DFT results

* Cd3HgZn2Te6 (P3m1): Stillinger-Weber (force field) volume 31.9 Å³/atom
* ZrNbSb (I4/mmm), -2% equibiaxial strain in (100): DFT (PBEsol) volume 20.4 Å³/atom
* NaGaGeSe2S2 (C2): B3LYP volume 27.7 Å³/atom
* MoWGe4 (Cmmm), at 3 GPa: DFT (r2SCAN) volume 14.8 Å³/atom
* ordered CoSn0.25Si1.75 (P-43m): DFT (PBEsol) volume 13.3 Å³/atom
* Mg2LaHgP3 (P63/mmc), +2.4% axial strain in the [11-20] direction: DFT (PBEsol) volume 23.8 Å³/atom
* Ga2GeSe (I-42d): DFT (PBEsol) volume 23.6 Å³/atom
* SiSe2 (Ibam), at 6 GPa: r2SCAN+D4 volume 22.5 Å³/atom
* L11 PtPd: DFT (LDA) volume 14.4 Å³/atom
* ZrCo2Al (I4/mmm): r2SCAN+rVV10 volume 13.7 Å³/atom
* HfTeH2 (R3m): DFT (PBEsol) volume 13.3 Å³/atom
* Sn2PbSSeTe (I4mm): r2SCAN+SOC volume 29.2 Å³/atom